Simulation summary

We ran ωB97M-V//ωB97X-D3(BJ) on the gas-phase dissociative ionization e⁻ + BMe2(OAc) → BMe2 + OAc⁺ (rearranged) + 2 e⁻ (remark: not checked against measurements) and found that its thermodynamic threshold (T = 0 K) is 13.44 eV.
When the gas-phase electron-impact dissociative ionization Co(CO)(NO)(OH2) + e⁻ → NO⁺ + Co(CO)(OH2) + 2e⁻ is calculated with r²SCAN-D4//ωB97X-D3(BJ) (remark: not checked against measurements), the thermodynamic threshold (T = 0 K) is 11.85 eV.
We ran B2GP-PLYP-D3(BJ)//ωB97X-D3(BJ) on the gas-phase dissociative electron attachment e⁻ + SbH(NHMe)2 → SbH(NHMe)⁻ + NHMe (remark: not checked against measurements) and found that its thermodynamic threshold (T = 0 K) is 1.41 eV.
We ran r²SCAN-D4//ωB97X-D3(BJ) on the gas-phase dissociative electron attachment e⁻ + Si(iBu)F3 → Si(iBu)F2 + F⁻ (remark: not checked against measurements) and found that its thermodynamic threshold (T = 0 K) is 3.60 eV.